Calculated properties

Nb3SiN in Cmcm, no. 63 / MGGAC / computed bandgap: 0.0 eV
Sn5PbSe6 in C2/m, no. 12, neutral interstitial F, 36-atom cell, chemical potentials of the pure elements / GGA-PBEsol / defect formation energy: -2.3 eV
Rh3Co4 in R-3m, (11-20) surface, 5.2 Å film / GAM / net spin moment: 1.6 Bohr magnetons per atom
Cu2InSn in Pmmn, (001) surface, 14.2 Å film / GGA-PBEsol / work function Φ: 4.0 eV
TaNb3AsP3 in Cm / r²SCAN / density of electronic states g(E) within roughly 0.4 eV on either side of the Fermi level: 0.211 states/eV per atom
Pt9Sc2Y in P4/mmm, no. 123, Ta substitutional on Sc, 1/4 substitution / r²SCAN / density of electronic states g(E) within roughly 0.4 eV on either side of the Fermi level: 0.518 states/eV per atom
WRu12 in Im-3, Mn substituting for Ru, 1 in 24 / MACE-MPA-0 (machine-learned potential) / ΔE_sub: -0.2 eV
Cd2CaCs2O4 in C2/m, no. 12 / M06-SX / computed widest band gap in the vicinity of the Fermi level: 2.896 eV / computed HOMO-LUMO energy gap ΔEHL: 2.896 eV
GaSiGe2C3N in Pm, no. 6 / r²SCAN / polycrystalline P-wave velocity: 8.746 km s⁻¹ / transverse elastic wave velocity in the polycrystal: 5.425 km s⁻¹ / Debye temperature from elastic constants: 791.9 K
Ir10Ta3Hf3 in P2/m, no. 10 / SevenNet-0 (machine-learned potential) / volume: 16 Å3/atom
SnZrTe4 in Cmc21, no. 36, 2D sheet, 1 monolayer / MS-B86bl (remark: doubtful: it includes the strain energy of another functional's geometry) / heat of formation: -0.6 eV atom⁻¹
Rh4CoNi5 in C2/m, (100) surface, 12.8 Å film / HSEsol / highest spin moment of any atom: 2.372 μ_B
NiHfP in P63/mmc, no. 194, (11-20) facet, 3.7 Å thick film / PBEsol+DMFT / highest long-lived on-site d-electron moment in the paramagnetic (PM) phase: 0.047 μ_B / maximum instantaneous local moment of a d shell: 0.991 μ_B / quasiparticle mass renormalization: 1.107
KCsS in Pnma, no. 62 / SCAN / median photon energy of the optical transitions: 6.457 eV
Zr3Ga3Al in C2/m, (100) surface, 9.7 Å film / HSE06 / density of electronic states g(E) within roughly 0.2 eV on either side of the Fermi level: 0.339 states/eV per atom
BiCa in P4/mmm, no. 123, (110) facet, 10.5 Å thick film / HSE06 / work function Φ: 3.4 eV